Computed values

| Crystal | Case | Theory | Remark | Base-10 logarithm of the per-site rate (s⁻¹, per free site) of barrier crossing from the gas at 1 Torr and 400 °C | Base-10 logarithm of the per-site rate (s⁻¹, per free site) of barrier crossing from the gas at 1 Torr and 600 °C | Base-10 logarithm of the per-site rate (s⁻¹, per free site) of barrier crossing from the gas at 1 Torr and 800 °C | Base-10 logarithm of the per-site rate (s⁻¹, per free site) of barrier crossing from the gas at 1 Torr and 1000 °C | log10 of the rate constant in s⁻¹ from the adsorbed state at 400 °C | log10 of the rate constant in s⁻¹ from the adsorbed state at 600 °C |
|---|---|---|---|---|---|---|---|---|---|
| otherwise hydrogen-terminated Si(110) surface | reaction GeH4(g) → GeH3* + H* (dissociative adsorption) at two bonded surface atoms (bare Si and bare Si), 1.25 nm² cell | transition-state theory on r2SCAN+rVV10 | this method missed its lab check on barriers | 1.9 | 2.2 | 2.4 | 2.5 | 9.0 | 9.7 |